[one-shot HSE06 on r²SCAN+rVV10 orbitals and geometries] a free-standing (001) film of 6 cation layers cut from tetragonal (P42/nmc) HfO2, indexed on a 3.6 × 3.6 × 5.2 Å cell, with 2 HF taken up on each face per 25 Å² cell (remark: this method missed its lab check; it may have no barrier to the lower form; sensitive to the arrangement of H; only metastable; the k-mesh can miss a band edge): IP (bulk VBM, average of both sides) = 8.62 eV
[HSE06 on r²SCAN+rVV10 geometries] Pca2_1 ZrO2 (100) slab in vacuum (6 cation layers), polar c axis, coverage of 4 H2O per 26 Å² on each face (remark: this method missed its lab check; some molecules are loosely bound and turn easily; sensitive to the arrangement of H; the k-mesh can miss a band edge): E_vac − E_VBM(bulk) on the side with the higher vacuum level = 8.05 eV, IE from the bulk valence band edge (lower-E_vac face) = 6.48 eV
[one-shot HSE06 on r²SCAN+rVV10 orbitals and geometries] substrate-free film of 2 cation layers cut parallel to (0001) from a wurtzite-type ZnO crystal (P63mc), 2×2 supercell, 2 OH⁻ adsorbed on the positive surface and as many H⁺ on the negative surface per 36 Å² cell (remark: not checked against measurements; sensitive to the arrangement of H; the k-mesh can miss a band edge): ionization energy I at the face with positive polarization charge = 5.20 eV, IP (P⁻ surface) = 6.18 eV, depth of the conduction band minimum below the vacuum level of the positive polar face = 2.02 eV, EA of the negatively polarized surface = 3.00 eV, theoretical electronic band gap (counting any surface states) = 3.18 eV
[HSE06 on r²SCAN+rVV10 geometries] isolated slab of 3 cation layers cleaved from bulk rutile GeO2 (P42/mnm) along the (110) plane, no adsorbates (remark: not checked against measurements; the k-mesh can miss a band edge): ionization energy averaged over both surfaces = 8.85 eV, mean of the top- and bottom-surface EAs = 5.69 eV, theoretical electronic band gap (counting any surface states) = 3.16 eV
[one-shot HSE06 on r²SCAN+rVV10 orbitals and geometries] a free-standing (0001) film of 8 cation layers cut from α (corundum, R-3c) Ga2O3, indexed on a 5.0 × 5.0 × 13.4 Å cell, bare (remark: not checked against measurements; the k-mesh can miss a band edge): ionization energy averaged over both surfaces = 7.94 eV, mean of the top- and bottom-surface EAs = 3.31 eV, theoretical electronic band gap (counting any surface states) = 4.63 eV
[r²SCAN+rVV10] substrate-free film of 7 cation layers cut parallel to (0001) from a wurtzite-type AlN crystal (P63mc), 2×2 supercell, 3 OH⁻ adsorbed on the positive surface and as many H⁺ on the negative surface per 33 Å² cell (remark: the same calculation in HSE06 missed its lab check; sensitive to the arrangement of H; the k-mesh can miss a band edge): IP (bulk VBM, P⁺ surface) = 6.00 eV, ionisation potential from the bulk valence band maximum at the negatively polarised face = 4.12 eV
[HSE06 on r²SCAN+rVV10 geometries] (100)-cut slab of θ-Al2O3 (C2/m) with 6 cationic layers and vacuum on both sides, 11.8 × 2.9 × 5.6 Å cell setting, bare surfaces, lateral lattice parameters relaxed, areas from the unrelaxed slab (remark: not checked against measurements; the k-mesh can miss a band edge): ionization energy averaged over both surfaces = 7.96 eV, mean of the top- and bottom-surface EAs = 1.66 eV, theoretical electronic band gap (counting any surface states) = 6.30 eV
[HSE06 on r²SCAN+rVV10 geometries] Pca2_1 Hf0.5Zr0.5O2 (010) slab in vacuum (6 cation layers), P_s along c, interleaved Hf and Zr atomic layers, double-sided HCl adsorption, 1 per side per 27 Å² cell (remark: not checked against measurements; sensitive to the arrangement of H; the k-mesh can miss a band edge): ionization energy averaged over both surfaces = 8.45 eV, mean of the top- and bottom-surface EAs = 3.45 eV, theoretical electronic band gap (counting any surface states) = 5.00 eV
[r²SCAN+rVV10] I41/amd TiO2 (anatase) as a freestanding (101) slab 4 cation layers thick, 2 by 1 cell, each surface having taken up 4 HF for every 39 Å² (remark: the same calculation in HSE06 missed its lab check; some molecules are loosely bound and turn easily; sensitive to the arrangement of H; the k-mesh can miss a band edge): E_vac − E_VBM(bulk) on the side with the higher vacuum level = 8.80 eV, IE from the bulk valence band edge (lower-E_vac face) = 8.34 eV
[one-shot HSE06 on r²SCAN+rVV10 orbitals and geometries] isolated slab of 6 cation layers cleaved from bulk rutile SnO2 (P42/mnm) along the (100) plane, 2×1 cell, with 1 × (O replaced by 2 F) on each face per 30 Å² cell (remark: this method missed its lab check; the k-mesh can miss a band edge): IP (bulk VBM, average of both sides) = 9.97 eV
[HSE06 on r²SCAN+rVV10 geometries] free-standing (01-11) film of 6 cation layers cut from hexagonal (P-3m1) La2O3, hkl relative to a 3.9 Å × 3.9 Å × 6.1 Å cell, unpassivated (remark: not checked against measurements; the k-mesh can miss a band edge): ionization energy averaged over both surfaces = 5.65 eV, mean of the top- and bottom-surface EAs = 0.98 eV, theoretical electronic band gap (counting any surface states) = 4.67 eV
[r²SCAN+rVV10] Pca2_1 HfO2 (100) slab in vacuum (6 cation layers), polar c axis, 1×2 surface cell (51 Å²), unpassivated, 2 Y_Hf + 1 V_O per cell, Y in the subsurface (second) cation layer (remark: not checked against measurements; the k-mesh can miss a band edge): ionization energy of the surface near the dopants = 7.15 eV, ionization energy (IE) on the side opposite the dopants = 7.67 eV, dopant-side electron affinity = 3.23 eV, electron affinity of the far surface = 3.76 eV, theoretical electronic band gap (counting any surface states) = 3.91 eV